[HSE06] Nb₂CoSi₂ in Immm: heat of formation = -0.67 eV atom⁻¹
[PBEsol] Fr₂AsOCl₃F₂ in Cm: heat of formation = -1.68 eV atom⁻¹
[PBEsol] BaSr₂NiO₄ in C2/c: heat of formation = -2.23 eV atom⁻¹
[PBEsol] Mg₂Hg₂Zn₃Te₇ in R3m: heat of formation = -0.43 eV atom⁻¹
[PBEsol] K₂PBr₅ in C2: heat of formation = -1.13 eV atom⁻¹
[r²SCAN-L] CaAg₂Cu₄ in I4/mmm (remark: doubtful: it includes the strain energy of another functional's geometry): heat of formation = 0.00 eV atom⁻¹
[r2SCAN] BaKAuF₆ in C2: heat of formation = -2.53 eV atom⁻¹
[PBEsol] Pb₄C₃Ge in I4̄2m: heat of formation = 1.26 eV atom⁻¹